Simulation summary

Q: What does MACE-MPA-0 (machine-learned potential) give for BaSr₂CaSb₂O (I4mm)?
A: The formation energy is -1.6 eV/atom.

Task: estimate the MACE-MPA-0 (machine-learned potential) result for SnTe₃ (P4/mmm).
Answer: formation energy -0.1 eV/atom

Q: What does PET-OMAD-S (machine-learned potential) give for VZrInAl (P4mm)?
A: The formation energy is -0.2 eV/atom.

Task: estimate the MACE-MPA-0 (machine-learned potential) result for CuPtO₃ (Cmmm).
Answer: formation energy -0.7 eV/atom

Q: What does PBEsol give for Y₃HfO (Pm3̄m)?
A: The formation energy is -1.1 eV/atom.

Q: What does HSE06 give for Ag₂Al₅ (C2/m) (remark: doubtful: it includes the strain energy of another functional's geometry)?
A: The formation energy is 0.0 eV/atom.

Task: estimate the MACE-MPA-0 (machine-learned potential) result for Nb₃VC₃ (R3m).
Answer: formation energy -0.5 eV/atom

Task: estimate the r²SCAN+rVV10 result for ordered Hf₀.₅Zr₀.₅Se₂ (P2/m).
Answer: formation energy -1.6 eV/atom

Q: What does PET-OMAD-S (machine-learned potential) give for AgAlTiSe₄ (I4̄)?
A: The formation energy is -0.7 eV/atom.

Task: estimate the PBEsol result for ZnSiSb₂ (Pna2₁).
Answer: formation energy 0.1 eV/atom

Task: estimate the r²SCAN-L result for BaCa₂Al (Cmcm) (remark: doubtful: it includes the strain energy of another functional's geometry).
Answer: formation energy -0.1 eV/atom

Task: estimate the BEEF-vdW result for Ta₂W₃Ge (Cmmm).
Answer: formation energy 0.1 eV/atom

Task: estimate the r2SCAN result for CaCu₄Sb₂ (P4₂/mnm).
Answer: formation energy -0.3 eV/atom

Q: What does PBEsol give for ordered In₀.₈₇₅Al₀.₁₂₅As₀.₂₅Sb₀.₇₅ (Pm)?
A: The formation energy is -0.1 eV/atom.

Q: What does LAK give for P₁₃C₂ (R3̄m)?
A: The formation energy is 0.9 eV/atom.

Q: What does PBEsol give for HfFeIr₆ (Fm3̄m) (remark: not the ground state)?
A: The formation energy is -0.3 eV/atom.